Formula; Symmetry; System; Method; Remark; Average electron effective mass [m0]
BaSrScTaO6; #129; -; PBE; -; 0.55
lithium scandate; #166; -; PBEsol; doubtful; 0.96
WMoSe2Te2; #187; +2.25% uniaxial strain along [1-100], other dimensions held; rVV10; -; 0.49
TiSn2S5Se; P3m1; on the lattice of HfSn2S5Se; PBE; -; 0.44
Ga2AlAs3; #156; -; PBEsol+D3; -; 0.05
TiSi5C6; #156; -; GFN1-xTB (tight binding); -; 1.42
InGa2AlO6; #8; -3% uniaxial strain along [100]; LDA; -; 0.24
rhombohedral ScCuO2; -; at 1.5 GPa; PBEsol; -; 0.64